Simulation summary

monoclinic HfO2 (P21/c), Sc on Hf's site next to interstitial Cu, charge +1, spin 1/2, about C1 symmetry, nucleus: Cu with 4 O at 1.90 to 1.93 Å, 1 Sc at 2.51 Å and 1 Hf at 2.59 Å, part of the defect and with the most spin; r²SCAN on HSE06 geometries (remark: not checked against measurements); ⁶³Cu quadrupole coupling constant CQ: 10.2 MHz
α-cristobalite SiO2(101) with 4.9 single silanols per nm², band of the Si-O stretch of OH bonded to Hf and Si (mixed with the motion of the slab's own bonds; one mode per cell) at the reacting site after the step B-O-H* + Hf(NMe2)4 → B-O-Hf(NMe2)3* + HNMe2 (earlier: BCl3 binds at O-H and loses Cl as HCl, then H2O replaces the grafted group's Cl with OH, releasing HCl (twice)), 1.6 nm² cell; rev-vdW-DF2 (remark: not checked against measurements; the product may have lower forms); IR band intensity per simulation cell (electric field along the surface normal): 140 km/mol